crystal, space group, system, functional, remark, wavenumber of the lowest-lying optical phonon at the Brillouin zone centre (negative if imaginary) [cm^-1]
Ca3S2Te, P-3m1, -, PET-OMAD-S+D3(BJ) (machine-learned potential), -, 103.4
ZrW2S5Se, Cm, at 1.5 GPa, r²SCAN+rVV10, -, 57.67
Ti2MnFeRu4, I4/mmm, -, DFT (PBEsol), -, 127.3
RbLiMg3O4, Cm, -, HSE06 hybrid DFT, -, 99.02
TaOsRh2, P4/mmm, -, DFT (PBEsol), "doubtful: differences from other cells or methods may come from unequal k-meshes, smearings or other settings", 129.5
TiNb2RuN4, Pmm2, -, DFT (PBEsol), -, 128.3
TiTa3Si2, Fmm2, +0.5% biaxial strain in the (001) plane, r2SCAN meta-GGA, -, 113.5
GeCrTe3, R-3, -, rVV10, -, 58.08
Y2Pt3Si, R-3m, -, PET-OMat-S (machine-learned potential), -, 56.03
chalcopyrite ZnSiAs2, I-42d, at 2 GPa, MACE-MPA-0 (machine-learned potential), -, 72.67
Al4NPAs2, P-42m, +1% biaxial strain in the (001) plane, DFT (PBEsol), -, 102.9
Ti2TaSn, Fm-3m, -, MACE-MPA-0 (machine-learned potential), -, 127.9